DFT results

compound	space group	system	theory	remark	result
Y$_3$Pt$_4$	R$\bar{3}$, #148	Ag incorporated on the Pt sublattice (site 1 of 3), substituted fraction x = 1/16	PBEsol	-	density of states within about 0.4 eV of the Fermi energy 0.466 states/eV per atom
TaNbC$_2$	P$\bar{6}$m2, #187	P incorporated on the C sublattice (next to 3 Nb and 3 Ta), 25% P doping, +1.5% biaxial strain in the (0001) plane	PBEsol	-	density of states within about 0.4 eV of the Fermi energy 0.639 states/eV per atom
Mg$_2$Hg	Pnma, #62	Sn incorporated on the Hg sublattice, substituted fraction x = 1/8	PBEsol	-	density of states within about 0.4 eV of the Fermi energy 0.344 states/eV per atom
HfPd$_2$	I4/mmm, #139	neutral Hf vacancy defect, biaxially strained by +2.4% in the (001) plane, cell of 27 atoms	revPBE	-	density of states within about 0.4 eV of the Fermi energy 0.610 states/eV per atom
SiSn	R3m, #160	Sb incorporated on the Sn sublattice (next to 4 Sn), substituted fraction x = 1/16	r2SCAN	-	density of states within about 0.4 eV of the Fermi energy 0.144 states/eV per atom
Hf$_4$C$_3$N	Pm$\bar{3}$m, #221	-	r2SCAN	-	density of states within about 0.4 eV of the Fermi energy 0.174 states/eV per atom
TiIn$_3$O$_6$	R3, #146	-	RPBE	doubtful	density of states within about 0.4 eV of the Fermi energy 0.284 states/eV per atom; spin polarisation near the Fermi level 41.64 %
NbVN$_2$	P$\bar{6}$m2, #187	Zr incorporated on the Nb sublattice, with 25% zirconium	r2SCAN	doubtful	density of states within about 0.4 eV of the Fermi energy 0.286 states/eV per atom